First-principles data

CuMgNiY(110) surface in #216, 6.9 Å thick film by DFT-r2SCAN → surface energy σ 1.16 J m-2
CoNi$_3$Si$_4$Ti$_4$ in #6 by PET-OMat-S (machine-learned potential) → B$_0$ 168 GPa
Al$_2$GaInN$_3$P in #8 by PET-OMAD-S (machine-learned potential) → energy relative to the composition-weighted average of Ga$_2$Al$_2$N$_3$P and In$_2$Al$_2$N$_3$P in their Cmm2 forms 13.75 meV per atom
Ca$_2$Pt$_9$Sr in #12 by r²SCAN+SOC → mean density of states in a window of roughly ±0.4 eV centred on E$_F$ 0.557 states/eV per atom
Y3Cu4Zn2 in C2/m by DFT-HSE06 → calculated VBM–CBM gap 0.00 eV
Ag$_2$MgSSe$_3$Si in #8 by SCAN+rVV10 → calculated lowest direct band-gap energy E$_{dir}$ 1.314 eV
HfZr5N6 in P-6m2, Mo substituting for Zr (site 1 of 3), 1 in 20 by SG4 (remark: doubtful: it includes the strain energy of another functional's geometry) → ΔE$_{sub}$ 3.03 eV
Hf$_2$Mo$_3$N$_6$Ti in #1, neutral molybdenum vacancy defect (Vac$_{\mathrm{Mo}}$) (site 3 of 3), simulation box of 36 atoms by optPBE-vdW → mean density of states in a window of roughly ±0.4 eV centred on E$_F$ 0.335 states/eV per atom
Au$_3$Pd$_4$Ti$_4$(001) surface in #139, 15.7 Å thick film by GAM (remark: doubtful: it includes the strain energy of another functional's geometry) → surface energy σ 1.65 J m-2
Sc2ZnGa in P4/mmm, Pb substituting for Ga, 1 in 8 by DFT-r2SCAN → cell parameter a 4.730 angstrom, lattice constant c 3.367 angstrom, mean dopant–neighbour distance over the 8 closest atoms 2.997 angstrom, volume change per atom 1.886 %
PtMn in P4/mmm by DFT-PBEsol (remark: not the ground state) → mean density of states in a window of roughly ±0.4 eV centred on E$_F$ 0.680 states/eV per atom, DOS spin polarization near E$_F$ 2.42 %, max. atomic spin moment m$_s$ 3.804 Bohr magnetons [measured: ordered moment = 4.3 μB (for Mn, atomically ordered)]
Si5C in P-4m2, neutral Si vacancy (site 2 of 6), 48-atom cell by TM (remark: doubtful) → mean density of states in a window of roughly ±0.4 eV centred on E$_F$ 0.131 states/eV per atom
ordered Sn$_{0.375}$Ge$_{0.0625}$Si$_{0.5625}$ in #8, neutral silicon vacancy defect (Vac$_{\mathrm{Si}}$) (site 7 of 9), simulation box of 48 atoms by DFT-PBEsol → largest atomic shift in the host crystal 2.181 angstrom
Cl$_3$Fe in #1, chlorine-site sulfur (S$_{\mathrm{Cl}}$) (site 3 of 6), 1 of 24 replaced by rVV10 → calculated energy gap between occupied and unoccupied states 0.226 eV
rock-salt PuSe by PBEsol+SOC → net magnetization 2.54 μ_B/atom
Mg2Cd3STe4 in R3m, (11-20) surface, 8.9 Å film by DFT-HSE06 → calculated VBM–CBM gap 2.59 eV
Ga$_4$HgSb$_4$Te in #160, antimony-site tin (Sn$_{\mathrm{Sb}}$) (site 3 of 4), 1 of 16 replaced by optPBE-vdW (remark: doubtful: it includes the strain energy of another functional's geometry) → ΔE$_{sub}$ 0.55 eV
FePt$_2$W(100) surface in #139, 7.5 Å thick film by EAM (force field) → surface energy σ 2.48 J m-2
Co$_3$FeNi$_2$(100) surface in #12, 10.4 Å thick film by PBEsol+DMFT → calculated VBM–CBM gap 0.00 eV
Sb3Se4, neutral Sb vacancy (site 1 of 2) in a sheet, 28-atom cell, Sb-rich by DFT (LDA) (remark: doubtful: it includes the strain energy of another functional's geometry) → E$_f$ -0.12 eV
Cu$_2$GaTi in #225, copper-site platinum (Pt$_{\mathrm{Cu}}$), 1 of 16 replaced by DFT (LDA) (remark: doubtful: it includes the strain energy of another functional's geometry) → ΔE$_{sub}$ -1.18 eV
La$_2$MgO$_6$Zr(010) surface in #14, 5.8 Å thick film by TM → calculated VBM–CBM gap 2.95 eV
SbScSr(100) surface in #129, 11.3 Å thick film by r²SCAN+SOC (remark: doubtful: it includes the strain energy of another functional's geometry) → surface energy σ 0.81 J m-2
3R-AgInO$_2$ by DFT-r2SCAN → CBM effective mass 0.32 m_e
CuNb$_2$Si$_2$(100) surface in #71, 7.3 Å thick film by vdW-DF3-opt1 → WF 4.49 eV
La2Sc2Bi2P in I4/mmm, neutral P-on-Bi antisite, 35-atom cell, from the pure elements by optPBE-vdW (remark: doubtful: it includes the strain energy of another functional's geometry) → E$_f$ -0.10 eV
Pd$_8$Pt$_2$Rh(001) surface in #12, 5.9 Å thick film by DFT-r2SCAN → average nearest-neighbor distance 2.640 angstrom, film thickness measured between the outermost atomic centers 5.041 angstrom, shortest interatomic distance 2.598 angstrom
AuCaLaZn in #216 by WC → mean density of states in a window of roughly ±0.4 eV centred on E$_F$ 0.681 states/eV per atom
Cd$_5$Rh$_2$ in #55 by r²SCAN+SOC → mean density of states in a window of roughly ±0.4 eV centred on E$_F$ 0.373 states/eV per atom
Cr$_3$Ge$_2$V$_3$ in #155 by DFT-r2SCAN → C$_{33}$ 382.9 GPa, C$_{44}$ 142.1 GPa, Poisson's ratio from the Hill-averaged bulk and shear moduli 0.257, polycrystalline longitudinal sound velocity 7.269 km/s, polycrystalline transverse sound velocity 4.160 km/s, Debye temperature from elastic constants 594.2 K
MoPt$_5$V$_4$(110) surface in #123, 7.6 Å thick film by DFT-HSE06 → mean density of states in a window of roughly ±0.2 eV centred on E$_F$ 0.803 states/eV per atom
InIr$_2$Mg in #225, neutral magnesium on the indium site (Mg$_{\mathrm{In}}$), simulation box of 32 atoms by BEEF-vdW → mean density of states in a window of roughly ±0.4 eV centred on E$_F$ 0.444 states/eV per atom